DFT results

When Fe2InP [P21] (-2.4% biaxial strain in the (100) plane) is calculated with PBEsol, the volume is 13.2 Å³ per atom.